formula	case	method	remark	O 1s XPS binding energy shift (initial-state approximation) referenced to the mean of all O sites in the defect-free film [eV]	O 1s BE shift (initial state only, same atom, defective minus pristine) [eV]
amorphous 2:3:1 indium-gallium-zinc oxide	O atom (bonded to 1 In, 1 Ga and 2 Zn; 3.47 Å from the defect) at an O vacancy (charge +2; the missing O was bonded to 1 In, 2 Ga and 1 Zn; nearest metals Zn at 2.2 Å, Ga at 2.3 Å, Ga at 2.3 Å, In at 2.5 Å and Ga at 3.3 Å)	r2SCAN	not checked against measurements; a learned potential made the glass; includes a lasting rearrangement of the glass; without the cell's charged background, about 0.2 eV higher per unit of positive charge; with the core hole its sign may differ	0.18	0.32